{"formula": "ZnBeS2", "sg": "Pmc21", "case": "(010) surface, 12.5 Å slab", "xc": "mTASK", "valence band maximum below the vacuum level [eV]": 6.21}
{"formula": "SnGeS2Se2", "sg": "Cm", "case": "sheet, 2 layers", "xc": "HSE06+D3", "remark": "doubtful", "valence band maximum below the vacuum level [eV]": 6.18}